crystal	symmetry	theory	minimum Y–In interatomic distance [Å]	NN Y–Y separation [Å]
Y5In3	Cmmm	r2SCAN	3.14	3.37